Calculated properties

r²SCAN with HSE06 band edges predicts that Mo/InGaAs2(001) (remark: this method failed a lab check: a barrier's change between two contacts on one III–V crystal; this method failed a lab check: a barrier's change between two nitrides or other such compounds on Si or Ge) has an electron barrier of 0.0304 eV and a hole barrier of 0.489 eV.
r²SCAN+rVV10 with HSE06 band edges predicts that Pm-3m LaPb3(111) on P3121 BaZnO2(10-10) (remark: this method failed a lab check: a barrier's change between two metals on one substrate) has an electron barrier of 1.16 eV and a hole barrier of 2.82 eV.
r²SCAN+rVV10 with HSE06 band edges gives 1T-TaS2/1L WSSe (S side down) (remark: this method failed a lab check: a barrier's change between two contacts, against spectra) an electron barrier of 1.14 eV and a hole barrier of 0.788 eV.
r²SCAN+rVV10 with HSE06 band edges gives an α-Al(111) contact to orthorhombic BaCO3(100) (remark: this method failed a lab check: a barrier's change between two metals on one substrate) an electron barrier of 2.19 eV and a hole barrier of 4.08 eV.